Computed values

Ca1 Co1 Ni1 O9 P2 (No. 6)
functional: r2SCAN+U
magnetization M: 0.04 μB per atom

CaLaNS (R3m)
functional: r²SCAN
atomic volume: 20.8 Å³/atom